DFT results

We ran r²SCAN on the (01-12) face of rhombohedral IrYH₆ (#166) and found that its surface energy γ is 0.37 J m-2. When monoclinic NbCu₂CsSe₂S₂ (#9) is calculated with r2SCAN+rVV10, the calculated band gap Eg is 1.80 eV. We ran r²SCAN on the (110) face of cubic OsSeS (#198) and found that its surface energy γ is 1.56 J m-2. When tetragonal Re₄V₃Nb (#139) is calculated with r²SCAN, the mass density is 14.25 g/cc, the formation energy ΔEcp relative to the most competing phases is 44 meV atom⁻¹, the cohesive energy of the solid is 6.70 eV/atom and the density of states at the Fermi energy is 0.39 per eV per atom. We ran r2SCAN+rVV10 on monoclinic Rh₂Ge₃Te₃ (#9) and found that its ΔHf is -0.31 eV/atom. We ran r2SCAN+rVV10 on the (11-1) surface of Pb2(BF4)F3 (P-1) (remark: perhaps lowered by a distortion) and found that its surface energy γ is 0.36 J m-2. We ran r²SCAN on rhombohedral Fe₂Mn₈V₉ (#166) and found that its mass density is 6.78 g/cc, its formation energy ΔEcp relative to the most competing phases is 14 meV atom⁻¹, its cohesive energy of the solid is 4.26 eV/atom and its density of states at the Fermi energy is 0.40 per eV per atom. When trigonal ScZn₄Te₆ (#164) is calculated with r²SCAN, the magnetic moment is 0.00 Bohr magnetons per atom. When the (21-30) face of CaCu5-type Co₅Y is calculated with r²SCAN, the surface energy γ is 1.98 J m-2. We ran r²SCAN on the (0001) face of hexagonal Ga₂Zn₃N₄ (#194) and found that its ionization potential is 4.47 eV. When the (100) face of chalcopyrite BeCN₂ is calculated with r2SCAN+rVV10, the ionization potential is 6.15 eV. When tetragonal Ga₂₄Ru₈Ba₇ (#123) is calculated with r²SCAN, the calculated band gap Eg is 0.00 eV. We ran EOM-CCSD on wurtzite MgSe (P63mc) and found that its mean photon energy of the F-centre absorption band by equation-of-motion CCSD is 2.99 eV, its photon energy hν of the lowest F-centre band component (EOM-CCSD) is 2.78 eV and its F-center band splitting (EOM-CCSD) is 0.62 eV. When rhombohedral W₃KTe₃ (#148) is calculated with r2SCAN+rVV10, the modulus of elasticity in shear is 21 GPa and the E is 54 GPa. We ran r²SCAN on SrIr2SiAs (P4/mmm) and found that its calculated band gap Eg is 0.00 eV. We ran r2SCAN+rVV10 on rhombohedral Bi₅Pt₅Y₃ (#160) and found that its calculated band gap Eg is 0.00 eV. When GeSi7 (I-42m) is calculated with HSE06, the calculated band gap Eg is 1.06 eV. When Ba2Cu (R3m) is calculated with vdW-DF-cx, the ΔHf is 0.10 eV/atom. When orthorhombic LiB₆C (#38) is calculated with r2SCAN+rVV10, the modulus of elasticity in shear is 176 GPa and the E is 406 GPa. We ran r²SCAN on the (130) face of orthorhombic Mo₃Ge₂Si₄ (#71) and found that its surface energy γ is 2.14 J m-2. We ran r2SCAN+U on rhombohedral Al₂MnNiO₆ (#146) and found that its average volume per atom is 9.0 Å³/atom. We ran r²SCAN on Hf3Ru4Si (P4/mmm) and found that its modulus of elasticity in shear is 115 GPa and its E is 293 GPa. We ran r²SCAN on Tb3Ni4P4 (Immm) and found that its average volume per atom is 15.5 Å³/atom. When tetragonal OsMo₂As₇ (#139) is calculated with r2SCAN+rVV10, the magnetic moment is 0.00 Bohr magnetons per atom. When Ta3PtGa2C (Fd-3m) is calculated with r²SCAN, the mean specific surface energy of the Wulff polyhedron is 2.37 J m-2, the flatness of the crystal's equilibrium form is 1, the elongation of the Wulff polyhedron is 1, the sphericity (Wulff construction) is 0.97 and the formation energy at a particle size of 5 nm is -0.419 eV/atom. When tetragonal Au₂Pt₃Ni₂ (#139) is calculated with r²SCAN, the ΔHf is -0.06 eV/atom. When Mg2Ga3S6 (P1) is calculated with HSE06, the calculated band gap Eg is 3.73 eV. We ran r2SCAN+rVV10 on monoclinic SnSrAs₂ (#15) and found that its modulus of elasticity in shear is 22 GPa and its E is 57 GPa. We ran r²SCAN on CsSc2ThTe2 (P-3m1) and found that its ΔHf is -0.65 eV/atom. As measured, MgTe (phase not stated) has a cohesive energy of 571 kJ/mol, or 2.96 eV per atom (heats of formation). As measured, MgTe (wurtzite, P63mc) has a density of 3.86 g/cm³ (calculated (X-ray) density). When hexagonal magnesium telluride (MgTe) (#194) is calculated with r2SCAN+rVV10, the mass density is 4.85 g/cc, the formation energy ΔEcp relative to the most competing phases is 33 meV atom⁻¹ and the cohesive energy of the solid is 3.14 eV/atom. We ran DD-r2SCANH with spin-orbit coupling on orthorhombic Al₂CuPN₄ (#31) and found that its calculated band gap Eg is 4.48 eV. When the (310) surface of Sc2WRu5B2 (P4/mbm) is calculated with r²SCAN, the surface energy γ is 2.72 J m-2.